Simulation summary

loss of one O atom from adsorbed HCHO to the Mo(110) surface, leaving CH₂* and O*, at a PF₃ precoverage of 3.6 per nm², 1.12 nm² of surface per periodic cell by optB88-vdW//rev-vdW-DF2 (remark: the same calculation in rev-vdW-DF2 missed its lab check on clean surfaces' barriers; any barrier to entering the layer is left out) => energy of the transition state relative to the gas-phase reactant -1.99 eV
CH₃CHCH₂* scission to CH₂CHCH₂* + H* on Si-terminated PtSi (011) (axis convention b < a < c) precovered by 15.8 Si nm⁻², 1.58 nm² of surface per periodic cell by rev-vdW-DF2 (remark: this method missed its lab check on clean surfaces' barriers; the barrier may be too high, as the path starts above the reactants' lowest state; the surface itself rearranges; the search may have missed a lower arrangement of the layer) => energy of the transition state relative to the gas-phase reactant 0.11 eV
HCOOH(ads) → HCOO(ads) + H(ads) on Ru(0001) at an O precoverage of 5.9 nm⁻², 1.02 nm² of surface per periodic cell by r2SCAN+rVV10//rev-vdW-DF2 (remark: the same calculation in rev-vdW-DF2 missed its lab check on clean surfaces' barriers; any barrier to entering the layer is left out) => energy of the transition state relative to the gas-phase reactant -0.60 eV
reaction Ti(N(CH3)2)2Cl2* → Ti(CH3NCH2)(N(CH3)2)Cl2* + H* on Al-terminated Al3Ti(110) precovered with 17.1 H per nm², 1.4 nm² of surface per periodic cell by optB88-vdW//rev-vdW-DF2 (remark: the same calculation in rev-vdW-DF2 missed its lab check on clean surfaces' barriers; the barrier may be far too high, as the path may not begin at the reactant's lowest pose; the layer rearranges into a higher form than its reference, and a lower one may exist; the search may have missed a lower arrangement of the layer; the barrier may be too low, as DFT didn't follow the whole path) => energy of the transition state relative to the gas-phase reactant -0.21 eV, energy of the transition state less that on the clean surface, both relative to the gas 0.36 eV